Simulation summary

Within r2SCAN and r2SCAN+rVV10, SrAu2GeS4 (space group I222) is found to have a refractive index for light polarized along the a axis of 2.670, a n (E ∥ b) of 2.367 and a n_c of 2.492. Al3InTe4 (space group P63mc) (600 K) was studied in r2SCAN+rVV10, where its median group speed of heat-carrying modes in the direction of best heat conduction equals 1.4 km/s and its median phonon scattering time for heat-carrying modes in the direction of best heat conduction equals 15 ps. Within r²SCAN, Sr5V3O12Br (space group P63/m) (remark: without LO-TO splitting) is found to have a highest phonon wavenumber at q = 0 (without LO–TO splitting) of 911 1/cm. orthorhombic perovskite TiNdO3 was studied in r2SCAN+U, where its mean on-site interatomic force constant (IFC) for Nd equals 197 N/m, its mean on-site interatomic force constant (IFC) for Ti equals 291 N/m and its mean on-site interatomic force constant (IFC) for O equals 160 N/m. In3TlNa4O8 (space group R-3m) (600 K) was studied in r²SCAN, where its median mean free path of heat carriers equals 18 nm, its median group speed of heat-conducting phonon modes equals 2.9 km/s and its median τ of heat-carrying phonons equals 5.4 ps. Within r²SCAN, BaIn2P4O14 (space group C2/c) (600 K) is found to have a phonon frequency at 50% of cumulative κ_lat (grain size 100 nm) of 59 1/cm and a phonon frequency at 90% of cumulative κ_lat (grain size 100 nm) of 332 1/cm. Within r²SCAN, Mo2Se3S (space group P3m1) (remark: signs depend on the cell's orientation) is found to have a second-harmonic generation coefficient d33 of -24.7 pm/V, a second-harmonic generation coefficient d22 of -5.17 pm/V and a second-harmonic generation coefficient d31 of -1.34 pm/V. Within r2SCAN+rVV10, Li2TeO3 (lithium tellurite) (space group C2/c) (300 K) is found to have a grain-interior phonon thermal conductivity parallel to a at 100 nm grain size of 6.1 W/m-K, an intragrain lattice thermal conductivity along b for a grain size of 100 nm of 5.5 W/m-K and a phonon thermal conductivity in the c direction inside one 100 nm grain of 1.5 W/m-K. Holes in Sn3GeO8 (space group Immm) was studied in HSE06 + spin-orbit coupling, where its thermopower at 900 K for a doping level of 1e+18 cm⁻³ equals 700 μV/K, its thermopower at 900 K for a doping level of 1e+19 cm⁻³ equals 502 μV/K, its thermopower at 900 K for a doping level of 1e+20 cm⁻³ equals 308 μV/K and its thermopower at 900 K for a doping level of 1e+21 cm⁻³ equals 140 μV/K. Within r2SCAN+rVV10, BiAsSe3 (space group P21/m) is found to have a formation enthalpy of -0.22 eV per atom. Within r2SCAN+rVV10, BiLaSe3 (space group P21/m) (300 K) is found to have a phonon frequency at 50% of cumulative κ_lat (grain size 100 nm) of 42 1/cm and a phonon frequency at 90% of cumulative κ_lat (grain size 100 nm) of 124 1/cm. Within r2SCAN+U, Bi2CoMnO6 (space group C2/c) (at 300 K) is found to have a force from third-order IFCs as % of that from second-order IFCs at classical thermal displacements of 15, a percent of heat-carrying phonon scattering due to four-phonon processes of 11 and a coherences' conductivity κ_C as a percentage of total lattice thermal conductivity of 20.